LaGdCuTiO6 [P1, No. 1]
functional: HSE06, on the structure from r²SCAN+U
electronic contribution to the dielectric constant: 4.98

HfTiNb4O8N4(100) surface [C2/m, No. 12]
functional: r2SCAN meta-GGA
surface energy σ: 0.89 J m-2

BaNi4F12 [Im-3]
functional: r2SCAN meta-GGA
volume: 13.3 Å³ per atom

CaDy2Ta2WN6 [C2221], (001) surface
functional: r2SCAN meta-GGA
surface energy σ: 2.39 J m-2

Zn2SbI [I-42d]
functional: HSE06+D3
E_form: -0.21 eV/atom

Sr2InO(OH)3 [P3m1, No. 156]
functional: r2SCAN meta-GGA
net magnetic moment μ: 0.00 μB/atom

YTc4Si2 [Cmmm, No. 65]
functional: r²SCAN+rVV10
E_form: -0.56 eV/atom

CaSn2S4 [Cmmm, No. 65]
functional: r²SCAN+rVV10, from the optical spectrum
ωp,intra: 4.39 eV

Al2PON3 [P2_1/m, No. 11]
functional: r2SCAN meta-GGA
density: 3.10 g/cm³
decomposition energy ΔEd (compound minus competing phases): -18 meV per atom
cohesive energy of the solid: 5.56 eV/atom

W2Mn3Si [P63/mmc]
functional: r2SCAN meta-GGA
E_form: -0.14 eV/atom

chalcopyrite ZnSiSb2, temperature: 300
functional: r2SCAN meta-GGA
maximum directional lattice thermal conductivity at 300 K from the Boltzmann transport equation with r2SCAN: 20.99 W/m-K
average lattice thermal conductivity κL at 300 K without isotope scattering (Boltzmann transport equation, r2SCAN): 21.15 W/m-K
relative weight of four-phonon processes in the scattering of heat-conducting phonons at 300 K (r2SCAN Boltzmann transport): 13.1 %
MFP below which phonons contribute 50% of κ_lat at 300 K (r²SCAN, BTE): 411.3 nm
κL along a at 300 K (BTE, r2SCAN): 20.99 W/m-K
lattice contribution to the thermal conductivity along b at 300 K (Boltzmann transport, r2SCAN meta-GGA): 20.99 W/m-K

MgZrSb(101) surface [Pnma, No. 62]
functional: r2SCAN meta-GGA
surface energy σ: 0.69 J m-2